DFT results

Q: What does r2SCAN+D3(BJ) give for a sheet of orthorhombic zirconium tetrafluoride (ZrF4) in Ccce (3 layers)?
A: The ionization energy is 10.35 eV.

Task: estimate the PBEsol+DMFT result for tetragonal NbVCrCo in I4/mmm.
Answer: largest lasting moment of a d shell in the paramagnet 0.518 μB, largest instantaneous moment of a d shell 1.918 μB and mass enhancement of the quasiparticles 1.552

Task: estimate the r2SCAN+D3(BJ)-ATM result for Mg4Pd2Ag3 in P-3m1.
Answer: density of states within about 0.2 eV of the Fermi level 0.331 states/eV per atom

Q: What does r2SCAN meta-GGA give for the orthorhombic Fe5Pt4Ni (110) surface in Pmmm (6.5 Å film)?
A: The density of states within about 0.2 eV of the Fermi level is 0.700 states/eV per atom, the spin polarisation near the Fermi level is -51.32 % and the largest spin moment on one atom is 3.273 μB.